Calculated properties

At the PBEsol level, boron on Si sites in the tetragonal MoSi₂(110) / Ti-terminated TiN(111) coincidence interface (1 solute per 0.71 nm², 4:9 surface unit cell match, twist angle 0.1°, TiN strain 0.9% and 0.6%) (remark: not checked against measurements; an idealized interface, with no sites tried inside the TiN) shows a solute binding energy at the most stable site relative to a substitutional site in bulk MoSi₂, negative if bound of -0.82 eV.
According to r2SCAN-D4/SMD//B3LYP-D4 with 12 explicit outer waters, the complexation equilibrium [Co(H₂O)₆]²⁺ + NO₂⁻ ⇌ [Co(NO₂)(H₂O)₄]⁺ + 2 H₂O in water (ligand, in any protonation state: nitrite) (remark: the same calculation in ωB97M-V/SMD missed its lab check; the method's mean absolute error on like measurements is 1.9 log units) has a log₁₀ K_bind (25 °C) of 2.9.